Calculated properties

| compound | space group | system | functional | remark | result |
|---|---|---|---|---|---|
| Be3HgS3Se | Pmm2, #25 | - | PBEsol | - | v_t (polycrystal) 2.976 km/s; Θ_D (elastic) 381.8 K |
| AlGa3TeSeS2 | P1 | - | r2SCAN+D3(BJ) | - | V/N 24.5 Å^3/atom |
| CoCr | P4/mmm, #123 | - | MACE-MPA-0 (machine-learned potential) | - | V/N 10.9 Å^3/atom |
| normal spinel magnesium aluminum oxide | - | uniaxial strain ∥ [111]: +1.5%, transverse dimensions constant | DSH | doubtful: the k-mesh, or the interpolation on it, may be too coarse | optical absorption threshold at 10 per micron 8.996 eV |
| Al2Co5Ir | Amm2, #38 | - | r2SCAN | - | magnetization M 1.05 Bohr magnetons per atom |
| ZnPtVLi | F-43m, #216 | - | PET-OMat-S+D3(BJ) (machine-learned potential) | - | aggregate compressional wave velocity V_P 5.014 km/s; v_t (polycrystal) 2.535 km/s; Θ_D (elastic) 359.8 K |
| KBrI6 | R-3m, #166 | - | HSE06 | doubtful: the step to a band edge, which was taken from another method's bands, may not hold here | calculated band-gap energy 1.79 eV |
| C17H10N5O8S4 | P-1, #2 | - | LDA | doubtful | directionally averaged hole effective mass (harmonic mean) 2.987 m_e |
| ScSbSe3 | - | 2D sheet, -0.8% in-plane biaxial strain | HSE06 | - | calculated E_g (direct) 1.903 eV |
| SnCdPb2S4 | P4/mmm, #123 | - | r2SCAN | - | density 6.489 g cm⁻³; nearest-neighbor distance averaged over all atoms 2.804 Å |
| Pd4MnSc5 | P4/mmm, #123 | antiferromagnetic order between adjacent (100) planes | HSE06 | - | magnetization M 0.00 Bohr magnetons per atom |
| Ni4PdCo2Ru | P-4m2, #115 | - | SevenNet-l3i5 (machine-learned potential) | - | VRH shear modulus G 86.15 GPa; Young's modulus E in the Hill approximation 228.2 GPa; C11 277.4 GPa; C12 176.4 GPa; C13 186.2 GPa; C33 299.6 GPa |